[PBEsol] Au-Zn-Ga compound Au₆ZnGa in Cmmm, no. 65, +2.25% shear deformation between [010] and [100]: DOS near EF (about ±0.2 eV) = 0.288 states/eV per atom, E(ε) − E(0) = 1.220 meV per atom, shear stress τ = 1.004 GPa
[HISS] Ni-Cu compound Ni₂Cu₇ in Immm, no. 71: DOS near EF (about ±0.2 eV) = 0.321 states/eV per atom
[PBEsol+SOC] Y-In compound YIn₄ in P2₁/m, no. 11: DOS near EF (about ±0.2 eV) = 0.418 states/eV per atom
[PBEsol] BaPd2Al5 in Immm: DOS near EF (about ±0.2 eV) = 0.334 states/eV per atom
[PBEsol] Y-Zr-Ir compound Y₂ZrIr₃ in P4/mmm, no. 123: DOS near EF (about ±0.2 eV) = 0.485 states/eV per atom
[r2SCAN] Nb-Fe compound Nb₂Fe₃ in I4/mmm, no. 139: DOS near EF (about ±0.2 eV) = 0.733 states/eV per atom, degree of spin polarisation around EF = 33.99 %, largest atomic spin magnetic moment = 2.416 Bohr magnetons
[HISS] MoB₄ (molybdenum boride) in Immm, no. 71: DOS near EF (about ±0.2 eV) = 0.059 states/eV per atom, VRH shear modulus G = 279.8 GPa, VRH-averaged elastic modulus E = 645.5 GPa, ν (Hill average) = 0.154, longitudinal sound speed in the polycrystalline material = 11.08 km/s, isotropic aggregate VS = 7.087 km/s
[r2SCAN] hexagonal C40 TiSi₂, -1% isotropic strain within the (10-10) plane: DOS near EF (about ±0.2 eV) = 0.364 states/eV per atom, E(ε) − E(0) = 3.658 meV per atom, average in-plane stress (tensile positive) = -4.255 GPa
[r²SCAN+rVV10] RuVCoGa in F-43m, on the lattice of RuFeCoGa: DOS near EF (about ±0.2 eV) = 0.589 states/eV per atom, average Fermi velocity = 2.429 10⁵ m/s, degree of spin polarisation around EF = 92.62 %, largest atomic spin magnetic moment = 1.099 Bohr magnetons
[SCAN] SnTe₂ (tin telluride) in P6₃mc, no. 186, -1% isotropic strain within the (0001) plane: DOS near EF (about ±0.2 eV) = 0.414 states/eV per atom
[LDA] Ru-Al compound Ru₂Al₃ in I4/mmm, no. 139, -1.5% isotropic strain within the (001) plane: DOS near EF (about ±0.2 eV) = 0.292 states/eV per atom
[LDA] Mg-Cu compound Mg₂Cu in P-3m1, no. 164, with the lattice vectors of Al₂Cu: DOS near EF (about ±0.2 eV) = 0.317 states/eV per atom
[WC] YTiAu6 in Pmm2: DOS near EF (about ±0.2 eV) = 0.526 states/eV per atom
[PBEsol] LaZrAgN (lanthanum zirconium silver nitride) in Cmcm, no. 63, +1% isotropic strain within the (100) plane: DOS near EF (about ±0.2 eV) = 0.642 states/eV per atom, E(ε) − E(0) = 2.211 meV per atom, average in-plane stress (tensile positive) = 2.042 GPa
[PBEsol] YZrN2 in P4/mmm: DOS near EF (about ±0.2 eV) = 0.228 states/eV per atom, average Fermi velocity = 8.805 10⁵ m/s, VRH shear modulus G = 156.2 GPa, VRH-averaged elastic modulus E = 378.4 GPa, elastic stiffness coefficient c11 = 413.2 GPa, elastic stiffness coefficient c12 = 146.6 GPa
[HSE06] La2LuAg in I4/mmm: DOS near EF (about ±0.2 eV) = 0.754 states/eV per atom
[LDA] Sc₃BiO (scandium bismuth oxide) in Pm-3m, no. 221, with the lattice vectors of Sc₃InO: DOS near EF (about ±0.2 eV) = 1.059 states/eV per atom
[LDA+SOC] Hf-Pd-Al compound Hf₃Pd₂Al₃ in P-62m, no. 189: DOS near EF (about ±0.2 eV) = 0.582 states/eV per atom
[r2SCAN] La-Pd-Al compound LaPd₄Al₃ in C2/m, no. 12, (0001) biaxial strain, ε∥ = +2%, ε⊥ = 0: DOS near EF (about ±0.2 eV) = 0.461 states/eV per atom, average in-plane stress (tensile positive) = 5.295 GPa
[PBEsol+SOC] WCo2Al in Fm-3m, on the lattice of TaCo2Al: DOS near EF (about ±0.2 eV) = 1.129 states/eV per atom, largest atomic spin magnetic moment = 0.877 Bohr magnetons, largest absolute orbital contribution to an atom's magnetic moment = 0.069 Bohr magnetons
[HSE06] Sc-Rh-Sn-Al compound ScRhSnAl₄ in P4/mmm, no. 123, (100) biaxial strain, ε∥ = +1%, ε⊥ = 0: DOS near EF (about ±0.2 eV) = 0.257 states/eV per atom, E(ε) − E(0) = 2.756 meV per atom, average in-plane stress (tensile positive) = 2.435 GPa
[r2SCAN] Pt-In-Ga compound PtInGa in P4/nmm, no. 129: DOS near EF (about ±0.2 eV) = 0.383 states/eV per atom
[PBEsol] Zr-Ru-Co compound Zr₅Ru₄Co in P4/mmm, no. 123, pressure: 3 GPa (remark: doubtful): DOS near EF (about ±0.2 eV) = 0.462 states/eV per atom
[PBEsol] C15 TiCo₂: DOS near EF (about ±0.2 eV) = 1.371 states/eV per atom, VRH shear modulus G = 119.5 GPa, VRH-averaged elastic modulus E = 305.5 GPa, elastic stiffness coefficient c11 = 357.6 GPa, elastic stiffness coefficient c12 = 166.3 GPa, elastic stiffness coefficient c44 = 138.6 GPa